Computed values

At the PBEsol level, Sn diffusion along the Σ3(112)[1-10] symmetric tilt GB in fcc Rh (remark: the same calculation in r2SCAN missed its lab check) shows an activation energy for migration of the Sn–vacancy pair on Rh sites along [1-10] of 1.40 eV, an activation energy for migration of the Sn–vacancy pair on Rh sites along [11-1] of 1.66 eV, a tin interstitial or interstitialcy migration barrier in the [1-10] direction of 0.90 eV and a tin interstitial or interstitialcy migration barrier in the [11-1] direction of 1.05 eV.